First-principles data

Compound; System; Theory; Remark; Calculated smallest direct gap [eV]
InGaS2; sheet, two layers, parallel, S over S; r2SCAN+D3(BJ); -; 2.066
InGaSSe; sheet, two layers, parallel, Se over Ga; HSE06@PBE; -; 1.950
WTe2; 2D slab, two layers, turned 180°, Te over a hollow; PBEsol; -; 1.100
WSe2; 2D slab, two layers, parallel, Se over a hollow; rev-vdW-DF2; -; 1.568
Bi2Te3; 2D slab, two layers, turned 180°, Te over Te; LDA (VWN); -; 0.883
CdCl2; 2D slab; rev-vdW-DF2; -; 3.794
PtSe2; 2D slab; PBE+D3(BJ); -; 1.535
SbGaSe2S; 2D slab, two layers, turned 180°, Se over Sb; HSEsol; -; 1.381
Bi2Te2S; 2D slab; HSE06@PBE; -; 1.713
HfSe2; sheet, two layers, turned 180°, Se over Se; r2SCAN; -; 1.746
In2TeSe; 2D slab, two layers, turned 180°, Se over Te; HSE06; -; 1.572
PbSe; 2D slab, two layers, turned 180°, Pb over a hollow; HSE06@PBE; -; 1.054
MoSe2; 2D slab, two layers, parallel, Se over Mo; LDA; -; 1.546
SnS2; 2D slab, two layers, parallel, S over a deeper S; HSE06; -; 2.592
MoSeTe; sheet, two layers, turned 180°, Te over a hollow; r2SCAN; -; 0.750
BiSbSe3; sheet, two layers, parallel, Se over a deeper Se; PBE+D4; -; 0.418
MoTe2; 2D slab; HSE06@PBE; doubtful: the step to a band edge, which was taken from another method's bands, may not hold here; 1.739
GaInSe2; 2D slab, two layers, turned 180°, Se over In; PBE0@PBE; -; 2.403
WSeTe; 2D slab, two layers, turned 180°, Te over Se; optB86b-vdW; -; 0.916
PtSSe; 2D slab, two layers, parallel, S over Se; PBE; -; 0.990
MoS2; 2D slab, two layers, parallel, S over a hollow; LAK; -; 1.863
GaSe; 2D slab, two layers, turned 180°, Se over a hollow; LDA; -; 1.419
Sc2SeTe2; 2D slab, two layers, parallel, Te over Se; HSE03; -; 1.663
GeC; 2D slab, two layers, parallel, C over C; HSE06; -; 2.131